First-principles data

* amorphous In-Ga-Zn oxide (In:Ga:Zn = 3:2:1), In atom (neighbours O at 2.05, 2.06, 2.15, 2.18 and 2.28 Å; nearest metal Ga at 2.86 Å; 2.43 Å from the defect) at an O vacancy (charge +2; the missing O was bonded to 4 In; nearest metals In at 2.3 Å, In at 2.4 Å, In at 2.6 Å, In at 2.7 Å and Ga at 3.3 Å): r2SCAN (remark: not checked against measurements; a learned potential made the glass; the structure isn't a minimum in HSE06; without the cell's charged background, about 0.2 eV higher per unit of positive charge; with the core hole its sign may differ) initial-state ΔBE(In 1s) vs. the In mean in the defect-free film 0.58 eV, defect-induced initial-state shift in the In 1s binding energy of the same atom 0.41 eV
* Ag (space group No. 225), In on Ag's site at the coherent twin boundary on (111): PBEsol on rescaled r2SCAN geometries (VASP) (remark: not checked against measurements) segregation energy at the site closest to the fault plane (negative = bound) -0.027 eV